Simulation summary

## SnCuYS₃ (P2₁/m, No. 11)
hybrid DFT (HSE06) results
smallest first-neighbour distance of tin: 2.679 angstrom
longest Sn–neighbour distance in the first coordination sphere: 2.691 angstrom

## Sn₈PtPd₅ (P2/m, No. 10)
DFT (r2SCAN) results
smallest first-neighbour distance of tin: 2.674 angstrom
longest Sn–neighbour distance in the first coordination sphere: 3.067 angstrom

## ordered SnS₁.₅Se₀.₅ (C2/m, No. 12)
r²SCAN+D3(BJ) results
smallest first-neighbour distance of tin: 2.547 angstrom
longest Sn–neighbour distance in the first coordination sphere: 2.685 angstrom

## SnZrSSe₃ (Cm, No. 8)
r²SCAN+D3(BJ) results
smallest first-neighbour distance of tin: 2.618 angstrom
longest Sn–neighbour distance in the first coordination sphere: 2.775 angstrom

## Sn₂Cu₂Rb₃Cs (Pm, No. 6)
DFT (PBEsol) results
smallest first-neighbour distance of tin: 2.483 angstrom
longest Sn–neighbour distance in the first coordination sphere: 2.497 angstrom

## SnSbSe₂ (P2₁/m, No. 11)
DFT (r2SCAN) results
smallest first-neighbour distance of tin: 2.737 angstrom
longest Sn–neighbour distance in the first coordination sphere: 3.312 angstrom

## Sn₂Ge₂SeTe₃ (Cm, No. 8)
DFT (r2SCAN) results
smallest first-neighbour distance of tin: 2.854 angstrom
longest Sn–neighbour distance in the first coordination sphere: 3.347 angstrom

## SnGe₅Se₁₂ (C2, No. 5)
DFT (r2SCAN) results
smallest first-neighbour distance of tin: 2.552 angstrom
longest Sn–neighbour distance in the first coordination sphere: 2.562 angstrom

## Sn₂HfTe₆ (C2/m, No. 12)
r²SCAN+D3(BJ) results
smallest first-neighbour distance of tin: 2.918 angstrom
longest Sn–neighbour distance in the first coordination sphere: 3.029 angstrom